First-principles data

thorium nickel boride Th2NiB10 [Pbam]
functional: r2SCAN
shear elastic modulus: 165 GPa
Young's modulus (Y): 393 GPa
ν: 0.19
calculated density: 7.94 g/cm³
bulk modulus: 213 GPa
universal anisotropic index: 0.25